Computed values

According to optB88-vdW, the Sn_As defect (site 2 of 2) in B5N3As2 (space group R3m) (Sn doping level: 25%) has a near-Fermi-level density of states (DOS, window half-width ≈ 0.4 eV) of 0.116 states/eV per atom. At the r2SCAN+D3(BJ) level, the neutral V_S defect (site 7 of 7) in Ta3NbS7Se (space group P3m1) (36-atom simulation cell) (remark: doubtful) shows a near-Fermi-level density of states (DOS, window half-width ≈ 0.4 eV) of 0.551 states/eV per atom. At the DFT (PBEsol) level, the neutral V_Ti defect in titanium (space group Fm-3m) (27-atom simulation cell) shows a near-Fermi-level density of states (DOS, window half-width ≈ 0.4 eV) of 1.587 states/eV per atom. At the DFT (PBE) level, the neutral Ir_i defect in IrPtSi2 (space group P21/m) (32-atom simulation cell) shows a near-Fermi-level density of states (DOS, window half-width ≈ 0.4 eV) of 0.236 states/eV per atom. According to SCAN, CdSnSeTe (space group R3m) has a near-Fermi-level density of states (DOS, window half-width ≈ 0.4 eV) of 0.141 states/eV per atom. According to LAK, the neutral V_O defect (next to 2 Nb and 1 Ti) in HfNbTi2O8 (space group Pmmm) (36-atom simulation cell) has a near-Fermi-level density of states (DOS, window half-width ≈ 0.4 eV) of 0.188 states/eV per atom. According to DFT (PBE), In substituting for Si in B20 NiSi (space group P213) (12.5% In) has a near-Fermi-level density of states (DOS, window half-width ≈ 0.4 eV) of 0.374 states/eV per atom. At the rSCAN level, Ga2Al2N3P (space group P3m1) shows a near-Fermi-level density of states (DOS, window half-width ≈ 0.4 eV) of 0.052 states/eV per atom. At the r2SCAN meta-GGA level, PdCuSn2 (space group R3) shows a near-Fermi-level density of states (DOS, window half-width ≈ 0.4 eV) of 0.370 states/eV per atom. At the DFT (PBE) level, Pt substituting for Pd in Pd (space group Fm-3m) (1 in 27) (remark: doubtful: the average over energy may be far from the value at the Fermi level itself, and can even change the other way) shows a near-Fermi-level density of states (DOS, window half-width ≈ 0.4 eV) of 1.639 states/eV per atom. At the DFT-LDA level, CoNiCu2Al6 (space group P3m1) shows a near-Fermi-level density of states (DOS, window half-width ≈ 0.4 eV) of 0.237 states/eV per atom. At the SCAN level, W (space group Im-3m) shows a near-Fermi-level density of states (DOS, window half-width ≈ 0.4 eV) of 0.435 states/eV per atom. According to r2SCAN meta-GGA, gamma-platinum dibismuthide has a near-Fermi-level density of states (DOS, window half-width ≈ 0.4 eV) of 0.389 states/eV per atom. At the DFT (PBEsol) level, B substituting for C in hexagonal WC (space group P-6m2) (under -1.5% of biaxial strain in the (0001) plane, 1 in 18) shows a near-Fermi-level density of states (DOS, window half-width ≈ 0.4 eV) of 0.195 states/eV per atom. At the DFT-LDA level, ZrTi3N4 (space group Cmmm) shows a near-Fermi-level density of states (DOS, window half-width ≈ 0.4 eV) of 0.411 states/eV per atom. At the DFT-LDA level, a neutral Al-on-Pd antisite in δ-Pd2Al3 (space group P-3m1) (30-atom cell) shows a near-Fermi-level density of states (DOS, window half-width ≈ 0.4 eV) of 0.214 states/eV per atom.